Simulation summary

With PBEsol, we obtain for trigonal PbGeTeO₆(11-20) [P312, No. 149] (10.2 Å thick) an electron affinity of 4.89 eV.
Calculations on monoclinic RbTlIn₂I₂Cl₂ [P2/m, No. 10] with PBEsol (remark: doubtful) yield an orientationally averaged effective hole mass (harmonic average) of 0.345 m_e.
Calculations on monoclinic Ba₂OHI(100) [C2/m, No. 12] (18.2 Å thick) with HISS (remark: doubtful: it includes the strain energy of another functional's geometry) yield a specific surface energy of 0.32 J/m2.
Calculations on CsCl-type CaHg(110) (15.8 Å thick) with rev-vdW-DF2 yield a specific surface energy of 0.70 J/m2.
Calculations on a thin (110)-oriented layer of HgTl (~11 Å thick, outermost Hg replaced by Zn) with PBEsol yield an electron work function of 3.82 eV.
Calculations on tetragonal CdBeHg₂Te₄ [I-42m, No. 121] with vdW-DF2 yield a B0 of 32 GPa.
Calculations on monoclinic YScAlIn₃Te₆ [C2, No. 5] with PET-OMAD-S (machine-learned potential) yield a formation energy per atom of -0.67 eV atom⁻¹.
With r²SCAN+SOC, we obtain for a vanadium dopant on a Ti site in tetragonal Ti₂NbAl₉ [I4/mmm, No. 139] (sublattice concentration 1/8) a near-Fermi-level density of states (DOS, window half-width ≈ 0.4 eV) of 0.325 states/eV per atom.
Calculations on tetragonal Pt₅PdCu₄(110) [P4/mmm, No. 123] (5.8 Å thick) with HSE06 yield a theoretical bandgap energy of 0.00 eV.
With SCAN+rVV10, we obtain for neutral Va_Te (site 3 of 8) in triclinic BiSb₅SeTe₈ [P1, No. 1] (30-atom host supercell, chemical potentials taken from the elemental phases) (remark: doubtful: it includes the strain energy of another functional's geometry) a formation energy E_f of 1.75 eV.
Calculations on orthorhombic Fe₁₁Co₂Pt₂Ni [Pmm2, No. 25] with r2SCAN yield a unit-cell parameter a of 4.103 Å, a unit-cell parameter b of 5.815 Å and a c of 8.253 Å.
With HSE06, we obtain for GeS2 [Fdd2] a theoretical largest Eg near the Fermi energy of 3.641 eV and a theoretical HOMO-LUMO energy gap ΔEHL of 3.641 eV. In the lab, GeS2 (phase not stated) shows a band gap of 3.4 eV.
With HSE06, we obtain for cubic WO₂(110) [Fm-3m, No. 225] (8.6 Å thick) an electron work function of 4.25 eV. In experiments on WO2 (P21/c), the work function is 4.95 eV.
Calculations on tetragonal Hf₂Co₂In(100) [P4/mbm, No. 127] (10.6 Å thick) with PBEsol yield a theoretical bandgap energy of 0.00 eV.
Calculations on tetragonal Li₂BaGeO₄ [I-42m, No. 121] with rigid-ion Morse (force field) (remark: without LO-TO splitting) yield a highest-frequency Γ mode without LO–TO splitting of 817 cm⁻¹.
Calculations on tetragonal Cs₂GeCl₅Br(100) [I4mm, No. 107] (14.7 Å thick) with HISS yield a theoretical bandgap energy of 3.82 eV.